With optB88-vdW//rev-vdW-DF2, we obtain for an adsorbed layer of CN on Si-terminated MnP-type RhSi(011), indexed with b < a < c (1.58 nm² surface supercell) (remark: not checked against measurements; the surface itself rearranges; at best metastable in rev-vdW-DF2) a mean formation energy per adsorbate (11.4 per nm², against CH4(g), NH3(g) and H2(g)) of 2.92 eV. With a collision-limit estimate on r²SCAN-D4//PBE0-D3(BJ), we obtain for the gas-phase reaction ZnH(NEt2) → ZnH + NEt2 (remark: not checked against measurements) a log10 of an upper bound on the high-pressure rate constant in s⁻¹ (200 °C) of -12.7, a log10 of an upper bound on the high-pressure rate constant in s⁻¹ (300 °C) of -7.3 and a log10 of an upper bound on the high-pressure rate constant in s⁻¹ (400 °C) of -3.6. Calculations on Cl2 adsorbed on α-cristobalite SiO2(101) with 4.9 Si-CH3 per nm² (coverage 0.61 per nm², reacted: split into CH3Cl (with CH3 from the surface, unbound) and Cl (on Si), 1 Cl-Cl bond opened) with RPBE-D3//r²SCAN+rVV10 (remark: not checked against measurements; other products may be lower) yield a reactive adsorption energy from the gas (negative if exothermic) of -2.29 eV. Calculations on [HfF3(OH)2(H2O)]⁻(aq) (octahedral, spin multiplicity 1) with B3LYP-D4/C-PCM with 12 explicit outer waters yield a mean bond length from Hf to F of 2.044 Å, a mean bond length from Hf to hydroxide of 2.042 Å, a mean bond length from Hf to water of 2.302 Å, a number of hydrogen bonds donated to the outer waters of 3 and a number of hydrogen bonds accepted from the outer waters of 8.